Computed values

We ran DFT (r2SCAN) on C14 YMg2 in #194 and found that its optical reflectivity R at 450 nm is 54 %, its optical reflectivity R at 550 nm is 46 %, its optical reflectivity R at 633 nm is 49 % and its optical reflectivity R at 650 nm is 52 %.